Computed values

Q: What does harmonic transition-state theory on r2SCAN+rVV10//rev-vdW-DF2 give for the reaction BCl* + H* → HCl* + B* on Ru(0001) (remark: the same calculation in rev-vdW-DF2 missed its lab check on barriers; only an estimate, as no saddle converged)?
A: The log10 of the forward rate constant in s⁻¹ (200 °C, per site at unit coverages) is -8.5, the log10 of the forward rate constant in s⁻¹ (300 °C, per site at unit coverages) is -4.6, the log10 of the forward rate constant in s⁻¹ (400 °C, per site at unit coverages) is -1.8 and the log10 of the backward rate constant in s⁻¹ (300 °C, per site at unit coverages) is 9.1.

Task: estimate the harmonic transition-state theory on optB88-vdW//rev-vdW-DF2 result for the reaction MoH2Cp2* → MoHCp2* + H* on Mo(321) (remark: the same calculation in rev-vdW-DF2 missed its lab check on barriers; the barrier may be too low, as DFT didn't follow the whole path; it probably has a faster way to split).
Answer: log10 of the forward rate constant in s⁻¹ (200 °C) 11.9, log10 of the forward rate constant in s⁻¹ (300 °C) 12.1, log10 of the forward rate constant in s⁻¹ (400 °C) 12.2, log10 of the backward rate constant in s⁻¹ (300 °C, per site at unit coverages) 2.8 and log10 of the reaction probability per collision from the gas (300 °C) 0.0